DFT results

According to r²SCAN+rVV10, an orthorhombic (Pca2_1) Hf0.5Zr0.5O2(111) ferroelectric capacitor with Ru(0001) electrodes at zero bias (6 cation planes thick, ordered alloy, hcp Ru strained to fit the film, abrupt single-domain model, polarization counted from cubic fluorite, with Al in place of the metal of the electrode's first plane at its top interface, polarized toward the top interface, at the interface that the polarization points away from) (remark: not checked against measurements) has an areal density of contacts between hafnium in the film and ruthenium in the electrode of 15.5 per nm², a shortest Hf(film)–Ru(electrode) distance of 2.98 Å and a mean separation of film Hf and electrode Ru atoms in contact across the interface of 3.42 Å.